DFT results

Formula; Symmetry; System; Functional; Remark; Result; observed
Pt2Fe7; P-31m; -; r²SCAN; doubtful: the cells may be in different spin or electronic states, so their differences needn't come from the stated change; lowest optical phonon at the zone centre (negative if imaginary) 88.17 cm⁻¹; -
15R-SZn; -; -4.5% uniaxial strain along [1-100], other dimensions held; r²SCAN; -; "lowest optical phonon at the zone centre (negative if imaginary) 46.45 cm⁻¹; mean electronic relative permittivity 5.433; long-wavelength refractive index (mean over directions) 2.331"; "unstrained SZn (F-43m): refractive index = 2.26 (infrared ATR crystal); unstrained SZn (SZn type): electronic permittivity = 5.07"
TiTa4; R-3m; -2.4% biaxial strain in the (0001) plane; EAM (force field); -; lowest optical phonon at the zone centre (negative if imaginary) 104.8 cm⁻¹; -
tetragonal NbNi2Si2; I4/mmm, No. 139; -; MACE-MPA-0 (machine-learned potential); -; lowest optical phonon at the zone centre (negative if imaginary) 104.4 cm⁻¹; -